{"compound": "InZn3Ag4Ca2", "space_group": "P-4m2, no. 115", "method": "r2SCAN", "quadrupole coupling size (In) [MHz]": 165, "highest NQR line (In) [MHz]": 27.5}
{"compound": "Ba3Na3As2P", "space_group": "P-62m, no. 189", "method": "r2SCAN+rVV10", "quadrupole coupling size (Ba) [MHz]": 59.8, "highest NQR line (Ba) [MHz]": 29.9, "field gradient Vzz (As) [×10²¹ V/m²]": -4.06, "field gradient's asymmetry (As)": 0.00, "quadrupole coupling size (As) [MHz]": 30.5, "highest NQR line (As) [MHz]": 15.2}
{"compound": "YCu6O8Br", "space_group": "Fm-3m", "method": "r2SCAN", "quadrupole coupling size (O) [MHz]": 7.63, "highest NQR line (O) [MHz]": 2.26}
{"compound": "Rb2MgPd2O6", "space_group": "C2/m", "method": "r2SCAN", "quadrupole coupling size (Mg) [MHz]": 6.76, "highest NQR line (Mg) [MHz]": 2.02}
{"compound": "AlPtCaSr", "space_group": "R3m, no. 160", "method": "r2SCAN+rVV10", "quadrupole coupling size (Ca) [MHz]": 0.433, "highest NQR line (Ca) [MHz]": 0.093, "field gradient Vzz (Al) [×10²¹ V/m²]": 3.87, "field gradient's asymmetry (Al)": 0.00, "quadrupole coupling size (Al) [MHz]": 13.7, "highest NQR line (Al) [MHz]": 4.12}
{"compound": "Au6CuGe", "space_group": "I4/mmm, no. 139", "method": "r2SCAN", "quadrupole coupling size (Ge) [MHz]": 4.72, "highest NQR line (Ge) [MHz]": 0.787}
{"compound": "Ba2Sr3Sb3", "space_group": "P63/mcm", "method": "r2SCAN+rVV10", "quadrupole coupling size (Sr) [MHz]": 45.6, "highest NQR line (Sr) [MHz]": 7.45, "field gradient Vzz (Sb) [×10²¹ V/m²]": -6.07, "field gradient's asymmetry (Sb)": 0.99, "quadrupole coupling size (Sb) [MHz]": 79.7, "highest NQR line (Sb) [MHz]": 21.1}
{"compound": "Ba2La2MnW2O12", "space_group": "R-3m", "method": "r2SCAN+U", "quadrupole coupling size (La) [MHz]": 57.0, "highest NQR line (La) [MHz]": 12.2, "field gradient Vzz (Mn) [×10²¹ V/m²]": 2.98, "field gradient's asymmetry (Mn)": 0.01, "quadrupole coupling size (Mn) [MHz]": 23.8, "highest NQR line (Mn) [MHz]": 7.13}
{"compound": "SnPdNiLaSb", "space_group": "P4/nmm, no. 129", "method": "r2SCAN", "quadrupole coupling size (Ni) [MHz]": 4.10, "highest NQR line (Ni) [MHz]": 2.05, "field gradient Vzz (Sn) [×10²¹ V/m²]": -13.0, "field gradient's asymmetry (Sn)": 0.00, "field gradient Vzz (Sb) [×10²¹ V/m²]": 2.46, "field gradient's asymmetry (Sb)": 0.00}
{"compound": "Ga2Cu2LaCa", "space_group": "P-3m1, no. 164", "method": "r2SCAN", "quadrupole coupling size (La) [MHz]": 22.4, "highest NQR line (La) [MHz]": 4.80, "field gradient Vzz (Cu) [×10²¹ V/m²]": 4.47, "field gradient's asymmetry (Cu)": 0.00, "quadrupole coupling size (Cu) [MHz]": 23.8, "highest NQR line (Cu) [MHz]": 11.9}
{"compound": "Cu2NbTiSi4", "space_group": "P4mm, no. 99", "method": "r2SCAN", "quadrupole coupling size (Nb) [MHz]": 16.4, "highest NQR line (Nb) [MHz]": 2.74, "field gradient Vzz (Cu) [×10²¹ V/m²]": 1.34, "field gradient's asymmetry (Cu)": 0.19, "quadrupole coupling size (Cu) [MHz]": 7.15, "highest NQR line (Cu) [MHz]": 3.59}
{"compound": "Sn2CuNi", "space_group": "Pmma, no. 51", "method": "r2SCAN", "quadrupole coupling size (Cu) [MHz]": 20.6, "highest NQR line (Cu) [MHz]": 10.6}
{"compound": "CuSbTe", "space_group": "Pnma, no. 62", "method": "r2SCAN+rVV10", "quadrupole coupling size (Sb) [MHz]": 274, "highest NQR line (Sb) [MHz]": 79.6, "field gradient Vzz (Te) [×10²¹ V/m²]": 46.8, "field gradient's asymmetry (Te)": 0.12}
{"compound": "ScCo3B2", "space_group": "P6/mmm", "method": "r2SCAN", "quadrupole coupling size (Co) [MHz]": 43.9, "highest NQR line (Co) [MHz]": 9.26, "field gradient Vzz (B) [×10²¹ V/m²]": -0.35, "field gradient's asymmetry (B)": 0.10, "quadrupole coupling size (B) [MHz]": 0.347, "highest NQR line (B) [MHz]": 0.174}
{"compound": "ZrNb2Al", "space_group": "P4/mmm", "method": "r2SCAN", "quadrupole coupling size (Nb) [MHz]": 35.7, "highest NQR line (Nb) [MHz]": 5.91, "field gradient Vzz (Al) [×10²¹ V/m²]": -0.37, "field gradient's asymmetry (Al)": 0.00, "quadrupole coupling size (Al) [MHz]": 1.33, "highest NQR line (Al) [MHz]": 0.398}
{"compound": "NaPdO5As", "space_group": "C2/c, no. 15", "method": "r2SCAN", "quadrupole coupling size (As) [MHz]": 11.3, "highest NQR line (As) [MHz]": 6.08}